Calculated properties

When the reaction Ru(dmpd)* + H2 → RuH* + Hdmpd on amorphous SiO2 with 4.1 OH per nm², carrying the product of O-H* + Ru(dmpd)2 → O-Ru(dmpd)* + Hdmpd (10 Pa gas pressure, 1.45 nm² cell) is calculated with transition-state theory on optB88-vdW//r2SCAN+rVV10 (remark: not checked against measurements; one patch of a glass that a learned potential made; the precursor's own reaction is doubtful; the slab has a lower form), the E_a for desorption of the gaseous product (Arrhenius, 250 °C) is 2.98 eV and the log10 k in s⁻¹ for the product desorption step at 250 °C is -8.0.
We ran transition-state theory on r2SCAN+rVV10 on the reaction O-H* + CoCp2 → O-Co(C5H5)* + CpH (CoCp2 = bis(cyclopentadienyl)cobalt) on amorphous Al2O3 with 7.2×10¹⁴ OH/cm² (10 Pa gas pressure, 1.11 nm² cell) (remark: not checked against measurements; its electronic state is in doubt; one patch of a glass that a learned potential made; the slab has a lower form) and found that its E_a for desorption of the gaseous product (Arrhenius, 250 °C) is 0.79 eV, its log₁₀ of the Arrhenius prefactor for desorption of the gaseous reaction product, in s⁻¹, at 250 °C is 18.9 and its log10 k in s⁻¹ for the product desorption step at 250 °C is 11.3.
We ran transition-state theory on optB88-vdW//r2SCAN+rVV10 on the reaction Mo(cht)(CO)3 → Mo(cht)(CO)2* + CO (Mo(cht)(CO)3 = tricarbonyl(cycloheptatriene)molybdenum) on TiN(111) with θ(O) = 1 at the next N sites and θ(H) = 1/3 on top of the O (10 Pa gas pressure, 0.93 nm² cell) (remark: not checked against measurements) and found that its E_a for desorption of the gaseous product (Arrhenius, 250 °C) is 0.27 eV and its log10 k in s⁻¹ for the product desorption step at 250 °C is 11.9.
We ran transition-state theory on optB88-vdW//r2SCAN+rVV10 on the reaction O-H* + MoO2Cl2 → O-MoO2Cl* + HCl on amorphous WO3, OH coverage 4.1 nm⁻² (native WOx model) (10 Pa gas pressure, 1.46 nm² cell) (remark: not checked against measurements; one patch of a glass that a learned potential made; other bonds change too) and found that its E_a for desorption of the gaseous product (Arrhenius, 250 °C) is 0.36 eV and its log10 k in s⁻¹ for the product desorption step at 250 °C is 12.4.